1. hydrogenated amorphous carbon (a-C:H) with 36% H (modelled as C96H54), reaction C=C + NH3 → C(NH2)-CH of one molecule with one C=C bond, at one 1.34 Å bond picked as typical, with the attacked C bonded to 1 H and 2 C, and the double bond's other C to 3 C at angles of 117° and 126° to the bond, with the molecule beside it, before it reacts: r2SCAN+rVV10 (remark: the glass is a bond-switching model) distance from the attacked C to the double bond's other C 1.34 Å, distance between the attacked C and the N of the molecule 3.11 Å, r(N_mol···H_transferred) 1.02 Å, distance from the double bond's other C to the transferred H 3.83 Å